Computed values

At the rev-vdW-DF2 level, Ta_Al in CoAl(110) (Al/Co-terminated, site depth 4.1 Å) (remark: this method missed its lab check on pure metals) shows a substitution energy (Ta taken from solid Ta, Al returned to solid Al) of 0.65 eV. According to BEEF-vdW on rescaled rev-vdW-DF2 geometries, substitutional Br at the Si site 4.2 Å below the Ru/Si-terminated CsCl-type RuSi(110) surface (remark: the same calculation in rev-vdW-DF2 missed its lab check on pure metals) has a substitution energy (Br taken from gaseous HBr minus ½ H2, Si returned to solid Si) of 5.20 eV. According to r²SCAN+rVV10 on rescaled rev-vdW-DF2 geometries, the Al-terminated RuAl(100) slab with one Cu atom substituted for Al in its uppermost atomic plane (remark: the same calculation in rev-vdW-DF2 missed its lab check on pure metals) has a substitution energy (Cu taken from solid Cu, Al returned to solid Al) of 1.64 eV and a segregation energy (from the like site 5.8 Å deep, negative if this site is favored) of -0.86 eV. According to RPBE on rescaled rev-vdW-DF2 geometries, Mo in place of one Pt atom 4.0 Å below the Si-terminated PtSi(011) surface (axes b < a < c) (remark: the same calculation in rev-vdW-DF2 missed its lab check on pure metals) has a substitution energy (Mo taken from solid Mo, Pt returned to solid Pt) of 0.89 eV. According to BEEF-vdW on rescaled rev-vdW-DF2 geometries, a single fluorine atom substituted into the copper lattice 4.1 Å beneath the (111) face (remark: the same calculation in rev-vdW-DF2 missed its lab check on pure metals) has a substitution energy (F taken from gaseous HF minus ½ H2, Cu returned to solid Cu) of 1.65 eV. At the BEEF-vdW on rescaled rev-vdW-DF2 geometries level, a ferromagnetic Co(0001) slab with one I-for-Co substitution 1.9 Å below the surface (remark: the same calculation in rev-vdW-DF2 missed its lab check on pure metals) shows a substitution energy (I taken from gaseous HI minus ½ H2, Co returned to ferromagnetic solid Co) of 3.28 eV and a segregation energy (from the like site 4.0 Å deep, negative if this site is favored) of 0.29 eV. According to r²SCAN+rVV10 on rescaled rev-vdW-DF2 geometries, the (100) face of molybdenum with one nitrogen atom incorporated substitutionally in its first atomic layer (off-site relaxation of N) (remark: the same calculation in rev-vdW-DF2 missed its lab check on pure metals; metastable, as the impurity lies lower away from the site) has a substitution energy (N taken from gaseous NH3 minus 3/2 H2, Mo returned to solid Mo) of -0.42 eV and a segregation energy (from the like site 4.6 Å deep, negative if this site is favored) of -3.14 eV. According to BEEF-vdW on rescaled rev-vdW-DF2 geometries, a single Cl impurity on a lattice site in the uppermost plane of the stepped (211) surface of Ir (off-site relaxation of Cl) (remark: the same calculation in rev-vdW-DF2 missed its lab check on pure metals) has a substitution energy (Cl taken from gaseous HCl minus ½ H2, Ir returned to solid Ir) of -0.80 eV and a segregation energy (from the like site 4.6 Å deep, negative if this site is favored) of -5.84 eV.